At the GGA-PBE level, PtPdGeSi in P21/m shows an average Pd-site bond length (8 nearest neighbors) of 2.662 Å.

At the GGA-PBEsol level, Ni2PdCuSn4 in P2/m shows an average Pd-site bond length (8 nearest neighbors) of 2.673 Å.